First-principles data

ordered Ge$_{0.75}$Si$_{1.25}$C [Pm, #6] was studied in DFT-PBEsol, where its electronic density of states near the Fermi level (within about 0.4 eV) equals 0.181 states/eV per atom.
Within DFT (r2SCAN), Sn$_{2}$Si$_{4}$C$_{5}$Ge [Pm, #6] (-1.2% strain applied along the [100] axis) is found to have an electronic density of states near the Fermi level (within about 0.4 eV) of 0.085 states/eV per atom, an E$_{strain}$ of 1.266 meV per atom and a uniaxial stress (tension positive) of -2.430 GPa.